First-principles data

Calculations on K2CdGeS4 in I-4 with DFT (LDA) yield a formation enthalpy of -0.95 eV/atom.
With DFT-r2SCAN, we obtain for CaIrPtSi2 in I-4m2 a formation enthalpy of -0.97 eV/atom.
With DFT-r2SCAN, we obtain for NiAg4Al5 in P4/mmm a formation enthalpy of -0.12 eV/atom.
With DFT-r2SCAN, we obtain for Hf2NbSn in P4/mmm a formation enthalpy of -0.29 eV/atom.
Calculations on YInAl2N4 in I-4 with PET-OMAD-S+D3(BJ) (machine-learned potential) yield a formation enthalpy of -1.14 eV/atom.
Calculations on Cs2HgPbS4 in C2 with DFT (LDA) yield a formation enthalpy of -0.73 eV/atom.
With DFT (LDA), we obtain for TiV3C2 in P3m1 a formation enthalpy of -0.53 eV/atom.
Calculations on Ga2Al2BSb5 in R3m with DFT-r2SCAN yield a formation enthalpy of -0.03 eV/atom.
With optB88-vdW, we obtain for MgCu2SnTe4 in I-42m (remark: doubtful: it includes the strain energy of another functional's geometry) a formation enthalpy of -0.31 eV/atom.
With PET-MAD-S 1.6 (machine-learned potential), we obtain for CdZnS2 in P-4m2 a formation enthalpy of -0.91 eV/atom.
With AM05, we obtain for Cs6H4IBr in C2/m (remark: doubtful: it includes the strain energy of another functional's geometry) a formation enthalpy of -0.64 eV/atom.
Calculations on CuAgHgI4 in I-4 with DFT-HSE06 yield a formation enthalpy of -0.49 eV/atom.
Calculations on YScZn6 in P4/mmm with revTPSS yield a formation enthalpy of -0.29 eV/atom.
Calculations on CaScSb in I4/mmm with MS-PBEl yield a formation enthalpy of -0.83 eV/atom.
Calculations on MgCdZn2Se2S2 in C2 with DFT-PBEsol yield a formation enthalpy of -0.84 eV/atom.
Calculations on Au2AgZn4 in R-3m with DFT-PBEsol yield a formation enthalpy of -0.16 eV/atom.
With DFT-HSE06, we obtain for CaBa3 in Fm-3m (remark: doubtful: it includes the strain energy of another functional's geometry) a formation enthalpy of 0.03 eV/atom.
In experiments on NiAl (CsCl type, Pm-3m), the formation enthalpy is -28.3 kcal/mol (298 K). With DFT-HSE06, we obtain for NiAl in Amm2 a formation enthalpy of -0.19 eV/atom.
Calculations on LaY2InN in P4/mmm with DFT-HSE06 (remark: doubtful: it includes the strain energy of another functional's geometry) yield a formation enthalpy of -1.07 eV/atom.
With mBEEF, we obtain for Cd2Ni3Si in R-3m a formation enthalpy of -0.18 eV/atom.
With DFT (LDA), we obtain for InAlSe2 in I4/mcm a formation enthalpy of -0.68 eV/atom.
With DFT-PBEsol, we obtain for KNa3O2 in P-4m2 a formation enthalpy of -1.15 eV/atom.
With PET-OMAD-S (machine-learned potential), we obtain for TiMoPt2Al4 in Pmmm a formation enthalpy of -0.62 eV/atom.
Calculations on HfCoP in P-6m2 with MACE-MPA-0 (machine-learned potential) yield a formation enthalpy of -1.00 eV/atom.